Calculated properties

formula & space group & case & method & remark & result \\
\hline
HfZrO4 & Pc & F on O's site next to F on O's site, an ordered alloy, in its lowest form at each charge & DFT-r2SCAN & not checked against measurements & lowest principal elastic dipole moment at charge -2 and E$_F$ = E$_v$ (positive sign: defect expands the lattice) -3.9 eV; intermediate principal double-force moment of the defect (elastic dipole, positive = expansive), charge -2, Fermi level at the top of the valence band 8.5 eV; maximum eigenvalue of the elastic dipole tensor P$_{ij}$ for q = -2 and E$_F$ = E$_{VBM}$ (positive = expansive) 18.7 eV \\
Si(100)-(2×1), with one H on each dimer atom & - & etch step (*Si)2(*SiH)SnF + HF(g) → (*Si)2SnF2 + *SiH2 (HF breaking the Sn-Si dimer bond; Sn in place of the reacting Si atom), 1.18 nm² cell & transition-state theory on r2SCAN+rVV10 & this method missed its lab check on barriers & log10 of the rate of passage through the TS in s⁻¹ per free site from the gas-phase reactant at 1 Torr and 250 °C -3.0; log10 of the rate of passage through the TS in s⁻¹ per free site from the gas-phase reactant at 1 Torr and 600 °C -0.5; log10 of the elementary-step rate constant in s⁻¹ from the adsorbed state at T = 25 °C -7.8; log10 of the elementary-step rate constant in s⁻¹ from the adsorbed state at T = 250 °C 1.1; log10 of the elementary-step rate constant in s⁻¹ from the adsorbed state at T = 600 °C 5.9 \\
N-incorporated SiO$_2$ on Si(001) & - & regular Si-Si bond with added 2 F (charge 0; 1.3 Å into the Si from the interface; nearest its centre are Si at 1.1 Å, F at 1.2 Å and O at 1.9 Å) in a stack & PBEsol on HSE06 geometries & atoms' shifts narrowly missed their lab check; one small model of the interface & defect-induced Si 2p core-level binding-energy shift without final-state effects, for an individual atom 1.1 Å from the defect centre 0.53 eV; defect-induced O 1s core-level binding-energy shift without final-state effects, for an individual atom 1.9 Å from the defect centre -0.11 eV; defect-induced Si 2p BE shift without final-state effects (one atom 2.5 Å from the defect center, lower signed value of the 2 site types there) -0.10 eV; initial-state Si 2p BE shift due to the defect for the atom with the higher of 2 distinct values 2.5 Å from its center -0.01 eV; defect-induced Si 2p core-level binding-energy shift without final-state effects, for an individual atom 2.8 Å from the defect centre 0.61 eV; defect-induced O 1s core-level binding-energy shift without final-state effects, for an individual atom 3.1 Å from the defect centre -0.02 eV \\
amorphous InGaZnO4 (cooled at 270 K/ps) & - & O atom (bonded to 2 In and 1 Ga; 3.12 Å from the defect) at an O vacancy (charge 0; the missing O was bonded to 2 In, 1 Ga and 1 Zn; nearest metals Zn at 1.8 Å, In at 1.9 Å, In at 2.7 Å, Ga at 3.3 Å and Ga at 3.5 Å) & DFT-r2SCAN & not checked against measurements; a learned potential made the glass; includes a lasting rearrangement of the glass; with the core hole its sign may differ & O 1s XPS binding energy shift (initial-state approximation) referenced to the mean of all O sites in the defect-free film 0.48 eV; initial-state oxygen 1s core-electron binding energy minus that of the same atom without the defect 0.02 eV \\
magnesium-doped anatase TiO$_2$ (16 f.u. cell, 1 Ti → Mg, 1 additional Mg inserted interstitially) & - & lowest-energy atomic arrangement found, Pmm2 after optimization at zero stress, referred to ideal anatase axes a ≤ b & r2SCAN+rVV10 & not checked against measurements; includes local shifts around the defects & polar displacement parallel to a averaged over titanium sites 0.000 Å; average polar shift of Ti in the b direction 0.000 Å; average polar displacement of Ti along c 0.004 Å \\
elementary step IrCl(CO)* → Ir(CO)* + Cl* on the Si-terminated (011) surface of IrSi (axes b < a < c) & - & - & optB88-vdW//rev-vdW-DF2 & the same calculation in rev-vdW-DF2 missed its lab check & forward activation barrier from the adsorbed reactant 0.39 eV \\
wurtzite ZnO with 50% Mg on the cation sublattice & - & (0001) thin film under +3% biaxial strain, one quasirandom Zn$_{24}$Mg$_{24}$O$_{48}$ supercell, monodomain state & r2SCAN+rVV10 & - & clamped-ion piezoelectric stress constant e33 -0.24 C/m²; internal-relaxation part of the piezoelectric stress coefficient e33 2.86 C/m²; clamped-ion component C33 of the elastic tensor 236 GPa \\
aqueous HF etch reaction that breaks the Al-O bond of [Al(OH)$_3$-OSi(OH)$_3$]⁻ (Al-silicate model cluster) & - & 3 added explicit waters, c(etchant) = 1 mol/L, via initial addition of the new group to the metal & ωB97M-V/SMD//B3LYP-D4 & this method missed its lab check; the change with temperature is unreliable; the metal has fewer neighbors than in many solids, so may react far more easily than its film; the metal may hold too few waters; ωB97M-V's barriers on metals are below measured ones; forms with a further bridge, which can be much lower, were left out & overall free-energy barrier ΔG‡ (80 °C, largest climb from the reactants or any earlier minimum) 69.8 kJ mol⁻¹; log10 of the per-bond transition state theory rate in s⁻¹ at 80 °C in 1 M etchant 2.5 \\